First-principles data

Task: estimate the HSE06 result for substitutional S on the O site (S_{O}) (site 1 of 3) in monoclinic YGaO3 (space group No. 15) (1 in 24).
Answer: unit-cell edge length a 10.32 Å, b 9.618 Å, cell parameter along the c axis 5.651 Å, mean dopant–nearest-neighbour distance 2.151 Å and ΔV/V (per-atom volumes) 2.954 %

Task: estimate the BEEF-vdW result for substitutional S on the Te site (S_{Te}) (site 1 of 2) in rhombohedral Sc8Bi3AsTe4 (space group No. 166) (1 in 8) (remark: doubtful: it includes the strain energy of another functional's geometry).
Answer: energy of substitution -0.33 eV

Q: What does vdW-DF3-opt1 give for substitutional Sb on the Si site (Sb_{Si}) (site 3 of 5) in orthorhombic VCoNi3Si7 (space group No. 38) (1 in 14) (remark: doubtful: it includes the strain energy of another functional's geometry)?
A: The energy of substitution is 1.75 eV.

Q: What does PET-OMat-S (machine-learned potential) give for substitutional Na on the Nb site (Na_{Nb}) in cubic double perovskite strontium aluminum niobate (1 in 4)?
A: The energy of substitution is 11.55 eV.

Task: estimate the HSE06 result for tetragonal Cu2NiAsS4 (space group No. 121) (remark: doubtful: it includes the strain energy of another functional's geometry).
Answer: enthalpy of formation -0.20 eV atom⁻¹

Task: estimate the HSE06 result for Sc2FeS4 (space group I41/amd).
Answer: maximum site-projected spin moment 3.499 Bohr magnetons

Task: estimate the PBEsol+DMFT result for substitutional Pd on the Cu site (Pd_{Cu}) in stannite Cu2HgSnTe4 (1 in 8).
Answer: max. long-lived d moment (PM state) 0.016 Bohr magnetons and largest unscreened (instantaneous) d-shell local moment 0.467 Bohr magnetons

Q: What does OFR2 give for a neutral vacancy on the Cu sublattice (V_{Cu}) in cubic TaNi4Cu (space group No. 216) (24-atom cell, from the pure elements) (remark: doubtful: it includes the strain energy of another functional's geometry)?
A: The defect formation energy is 1.80 eV.

Task: estimate the r2SCAN+rVV10 result for a neutral vacancy on the Br sublattice (V_{Br}) (2-fold site) in orthorhombic tin(II) bromide (SnBr2) (space group No. 62) (24-atom cell, Sn-rich).
Answer: defect formation energy 1.50 eV

Q: What does PBEsol give for a neutral vacancy on the Sb sublattice (V_{Sb}) (5-fold site) in tetragonal Sr2CaPd4Sb3 (space group No. 115) (30-atom cell)?
A: The electronic DOS in a window of about ±0.4 eV centered on the Fermi energy is 0.466 states/eV per atom.

Task: estimate the HSE06 result for Pt substituting for Pd in LaYPd2 (space group P4/mmm) (1 in 16).
Answer: electronic DOS in a window of about ±0.4 eV centered on the Fermi energy 0.625 states/eV per atom

Q: What does HSE06 give for a neutral B-on-Ga antisite defect (B_{Ga}) (site 1 of 4) in rhombohedral Ga4BAs3Sb2 (space group No. 160) (40-atom cell)?
A: The calculated HOMO-LUMO gap is 0.196 eV.

Q: What does HISS give for monoclinic Sr3CuPtO6 (space group No. 15) (remark: not the ground state; doubtful)?
A: The calculated largest energy gap near the Fermi level is 4.019 eV.

Task: estimate the HSE06 result for rhombohedral Sr4IrO6 (space group No. 167).
Answer: calculated band-gap energy 1.11 eV

Task: estimate the r2SCAN result for Ga substituting for Sn in BeAg2SnS4 (space group I-42m) (1 in 4).
Answer: energy of substitution -0.41 eV

Q: What does HSE06 give for substitutional Sr on the La site (Sr_{La}) in rhombohedral LaScB2O6 (space group No. 148) (1 in 4)?
A: The calculated largest energy gap near the Fermi level is 6.332 eV, the calculated HOMO-LUMO gap is 0.000 eV, the net spin magnetic moment per cell is 1 Bohr magnetons and the maximum site-projected spin moment is 0.075 Bohr magnetons.